{"formula": "ScAg5", "sg": "P4/mmm", "xc": "PET-OMat-S (machine-learned potential)", "elastic constant C11 [GPa]": 86.27, "elastic constant C12 [GPa]": 89.38, "elastic constant C13 [GPa]": 77.28, "elastic constant C33 [GPa]": 103.3, "elastic constant C44 [GPa]": 40.87}